crystal & space group & system & theory & result \\
\hline
3R beta-CuCNS & R3m & - & r2SCAN+D4 & static dielectric constant ε0 5.4 \\
CaMgS2 & R-3m & - & HSE06+BSE & EB of the lowest-lying direct exciton 0.412 eV; refractive index at λ = 589 nm from the Bethe–Salpeter equation 2.406 \\
Cs2NaInI4 & P2/m & - & mBJ & calculated smallest direct gap 3.600 eV \\
Ga4B3P7 & R3m & - & PBEsol & formation energy from the elements -0.17 eV per atom \\
Cd4MgSeTe4 & R3m & - & PBEsol & orientationally averaged effective hole mass (harmonic average) 0.190 mₑ; Hill shear modulus 13.64 GPa; Young's modulus (Voigt–Reuss–Hill average) 36.89 GPa; C11 63.98 GPa; C12 32.42 GPa \\
MgSi2 & R-3m & - & PBEsol & θD^el 500.4 K \\
TaV2C & Cmcm & - & SevenNet-l3i5 (machine-learned potential) & bulk modulus K 238 GPa \\
TlCdFCl2 & P2_1/m & - & rVV10 & density 5.468 g/cm³; nearest-neighbor distance averaged over all atoms 2.476 Å; lattice constant a 7.785 Å; length of lattice vector b 3.985 Å; lattice parameter c 8.248 Å; cell angle beta (conventional cell) 105.1 ° \\
Hf3InN & Pm-3m & - & PBEsol & wavenumber of the lowest-lying optical phonon at the Brillouin zone centre (negative if imaginary) 95.19 1/cm \\
Ir5Ni & P4/mmm & under biaxial strain of -1% in the (110) plane & r2SCAN & volume 13.5 Å3/atom \\
SnGe5C2 & Cmm2 & pressurized to 8 GPa & OFR2 & volume 16.6 Å3/atom \\
scheelite ScVO4 & - & biaxially strained by +1.5% in the (001) plane, cell otherwise fixed & r2SCAN+D3(BJ) & strain energy 6.455 meV per atom; mean biaxial stress (tension positive) 6.425 GPa \\